Simulation summary

Crystal  Symmetry  System  measured  Method  Remark  Result
CuFeMn2O6  R3  neutral oxygen-site vacancy (3-fold site), 40-atom supercell, elemental reference states  -  DFT-r2SCAN  doubtful: it includes the strain energy of another functional's geometry  formation energy E_f 3.75 eV
Pb2ZrTiO6 (PZT 50/50)  P4mm  -  -  DFT-PBE  -  hole effective mass (harmonic mean over directions) 0.583 mₑ
Bi3SbTe6  -  2D sheet  -  DFT-PBEsol  -  lattice parameter a 4.316 Å; lattice constant b 7.488 Å; average nearest-neighbor distance 3.043 Å; height difference Δz between the highest and lowest atoms 7.490 Å; average distance d_avg from Te to the 3 nearest atoms 3.081 Å
NiAs-type platinum monobismuthide  -  -  a = 4.31, c = 5.49 Å (NiAs type)  DFT-PBEsol  -  lattice parameter a 4.365 Å; c-axis length 5.482 Å
ScZnAlO4  R3m  (11-20) surface, 6.4 Å film  -  SevenNet-0 (machine-learned potential)  -  E_surf 1.03 J/m^2
SnSi2Ge3  P3m1  -  -  GFN1-xTB (tight binding)  -  elastic stiffness constant C44 26.58 GPa
CoIrCl6  C2  -  -  DFT-HSE06  -  computed energy band gap 2.27 eV
In (indium)  -  thin film exposing the (10-11) face, roughly 12 Å in thickness, outermost In sites occupied by Sb  -  PBE+rVV10L  -  density of states within about 0.2 eV of the Fermi energy 0.480 states/eV per atom
Ta3NbC4  Cmmm  Pb substituting for Ta (site 2 of 2), 1 in 12  -  DFT-r2SCAN  -  density of states within about 0.4 eV of the Fermi energy 0.319 states/eV per atom
Zn4S3Se  Pmm2  substitutional arsenic impurity at the selenium site, 1 out of 4  -  mBJ  -  total magnetic moment per cell 1 Bohr magnetons; max. atomic spin moment m_s 0.320 Bohr magnetons
(100)-oriented GaAl2N2As surface  I-4m2  film thickness 5.1 Å  -  DFT (LDA)  -  WF 4.21 eV
Pt3Pd2  C2/m  Ni substituting for Pd, 1 in 12  -  DFT-PBEsol  -  lattice parameter a 8.655 Å; lattice constant b 3.888 Å; c-axis length 6.130 Å; ⟨d⟩ from the doped site to its 12 NNs 2.714 Å; relative change in mean atomic volume -0.787 %
Ca2Mn3O8  C2/m  -  -  DFT-PBEsol  not the ground state  average distance d_avg from Mn to the 6 nearest atoms 1.902 Å
PbC2O4 (lead oxalate)  P-1  -  -  DFT (LDA)  -  computed direct band gap 2.546 eV
GaTe (gallium telluride)  -  neutral gallium-site vacancy (site 3 of 3) in a sheet, cell size N_atoms = 36  -  DFT-PBE  -  computed widest DOS gap near the Fermi level E_F 1.049 eV; computed occupied-unoccupied gap 0.000 eV
CsLuS2  R-3m  -  -  DFT-PBEsol  -  K_0 47 GPa